DFT results

With HSE06 hybrid DFT, we obtain for lead titanium oxide in P4_122, No. 91 a net magnetic moment μ of 0.00 μB/atom. Calculations on VWSe2S2 in P-6m2, No. 187 with HSE06, on the structure from r2SCAN+U+rVV10, of the electrons alone, at long wavelengths yield a birefringence δ of 1.682 and an index of refraction of 3.625. With DFT (PBEsol), we obtain for BaBiSb in P-6m2 a D_calc of 7.19 g cm⁻³, a formation energy ΔE_cp relative to the most competing phases of 87 meV atom⁻¹ and a Fermi-level density of states of 0.51 per eV per atom. Calculations on Na2Cr3Hf4Si3O24 in P1 with r2SCAN meta-GGA yield a net magnetic moment μ of 0.00 μB/atom. With derived from AMSET without the carriers' screening of phonons (r2SCAN's bands fitted to HSE06's, with spin-orbit coupling), and from the phonons' Boltzmann equation (r2SCAN), we obtain for BeCdGe2P4 in I-4 a peak dimensionless figure of merit for electron carriers at room temperature with the calculated phonon thermal conductivity κ_ph of 0.03. Calculations on a (10-10) slab of Ti6Si2B in P-62m, No. 189 with r2SCAN meta-GGA yield a surface formation energy of 2.54 J m⁻². With r2SCAN meta-GGA, we obtain for Cs4SnO4 in Fddd a formation energy of -1.62 eV/atom. With r2SCAN+rVV10, we obtain for TlRuI3 in Pnma, No. 62 a formation energy of -0.31 eV/atom. With r2SCAN, of the electrons alone, at long wavelengths, we obtain for Tl2BiInS4 in R-3m a birefringence δ of 0.166 and an index of refraction of 3.251. Calculations on Rb8HfS4 in F-43m, No. 216 with r2SCAN+rVV10 yield a hyperbolic bandwidth of 0.00 eV, a chroma of 29, a lightness index L* of 32, a CIELAB a* of -6, a colour coordinate b* of 28 and a solar absorptivity of a planar surface of 73 %. Calculations on Ta2CoNi4 in C2/m, No. 12 with r2SCAN meta-GGA yield a bulk modulus B_0 of 225 GPa. Calculations on PtSnS4 in R-3m, No. 166 (temperature: 300) with Boltzmann equation in r2SCAN+rVV10 yield an average κ_lat (r2SCAN+vdW, 300 K) of 36.8 W/(m K), a r2SCAN BTE phonon thermal conductivity κ_ph in the direction of poorest heat conduction at room temperature of 1.50 W/(m K), a highest-to-lowest directional ratio of lattice thermal conductivity κ_l at room temperature obtained by solving the BTE with r2SCAN force constants of 36.17, a r2SCAN Boltzmann-equation mean phonon linewidth relative to frequency at room temperature of 1.00 % and an off-diagonal fraction κ_OD/κ_L at room temperature (BTE, r2SCAN) of 0.00 %. Experimentally, Lu2V2O7 (Fd-3m) has a saturation moment per atom of 0.169 μB (pyrochlore, 4.2 K). With r2SCAN+U, we obtain for pyrochlore Lu2V2O7 a net magnetic moment μ of 0.18 μB/atom. Calculations on YGaSe3 in R3m, No. 160 with DD-r2SCANH with spin-orbit coupling yield a DD-r²SCANH direct–fundamental gap difference E_g,dir − E_g of 0.00 eV. In experiments on Co3Pt (phase not stated), the saturation magnetisation is 1.382 T. Calculations on Co3Pt in Pmmn with r2SCAN meta-GGA yield a maximum on-site magnetic moment of 2.06 μB, a magnetization of 1.47 T, an abs(P(E_F)) of 51 % and an E(lowest non-FM order) − E(FM) of 111 meV per magnetic atom. With r2SCAN+rVV10, we obtain for CaY2BiTe2 in Immm, No. 71 a D_calc of 6.17 g cm⁻³, a cohesion energy of 4.59 eV/atom and a Fermi-level density of states of 0.336 per eV per atom.